Calculated properties

At the DFT (r2SCAN) level, ZrCuAu (space group No. 187) shows a CIE L* of 81, a CIE a* of 0.00, a yellowness (b*) of 3 and a C* of 3. According to r2SCAN+rVV10, La2NiSb4 (space group No. 115) has a mean Bader charge on lanthanum atoms of 1.52 e, a mean Bader charge on nickel atoms of -0.46 e and a mean Bader charge on antimony atoms of -0.64 e. According to r2SCAN+rVV10 shifted to the HSE06 gap, LiCePo2 (space group R-3m) has a n∞ of 2.91, an ion-clamped dielectric constant of 8.47, a refractive index at 589 nm of 3.57, a long-wavelength refractive-index anisotropy of 0.104, a Δn at 589 nm of 0.219 and a photon energy hν at the 1 per micron onset of direct absorption of 1.99 eV. At the r2SCAN+U level, AgCuPdF6 (space group No. 102) shows an Ag 4d orbital occupancy per atom of 9.5, an occupied Ag 4d band centre relative to EF of -2.14 eV, a Cu 3d orbital occupancy per atom of 9.1, an occupied Cu 3d band centre relative to EF of -4.08 eV, a Pd 4d orbital occupancy per atom of 8.1 and an occupied Pd 4d band centre relative to EF of -2.66 eV. According to DFT (r2SCAN), SmIr4B4 (space group No. 86) has a mean atoms-in-molecules (AIM) basin volume for Sm of 17.1 Å³, a mean atoms-in-molecules (AIM) basin volume for Ir of 17.5 Å³ and a mean atoms-in-molecules (AIM) basin volume for B of 7.1 Å³. According to hybrid DFT (HSE06), RbSH·H2O (space group No. 36) has a computed VBM–CBM gap of 4.87 eV. At the DFT (r2SCAN) level, Zr5TaRu6 (space group No. 71) shows an absorptive part ε2 of the interband dielectric function averaged from 800 to 2500 nm of 32. According to r2SCAN+U, Sr3Mn2GaO9 (space group No. 164) has a plasma frequency ωp of 1.78 eV, a root-mean-square Fermi velocity of 2.53 ×10⁵ m/s, a figure of merit ρ0λ of 41.7 ×10⁻¹⁶ Ω m², a min. plasma freq. of 1.72 eV, a maximum plasma frequency of 1.81 eV and a ρ × λ (best axis) of 40.6 ×10⁻¹⁶ Ω m².